intermetallic Ag12CuAu in Cmmm, +1% uniaxial strain along [100] by SevenNet-l3i5 (machine-learned potential) -> energy relative to the unstrained cell 0.230 meV/atom, uniaxial stress, positive in tension 0.426 GPa
intermetallic FeIr3 in P6_3/mmc by r2SCAN meta-GGA (remark: not the ground state) -> spin polarisation near the Fermi level 53.83 %, largest spin moment on one atom 3.146 μB
ordered In0.8Al0.2As in Cm by r2SCAN meta-GGA -> calculated band gap 0.5 eV
Ga7N5P2 in I-4m2, +2% uniaxial strain along [001] by DFT (PBEsol) -> volume 14 Å³/atom